* AlB₂N₃ (C2/m, #12): rev-vdW-DF2 E_f -1.03 eV/atom
* La₂HgPbSi₂ (Imm2, #44): optB88-vdW (remark: doubtful: it includes the strain energy of another functional's geometry) E_f -0.40 eV/atom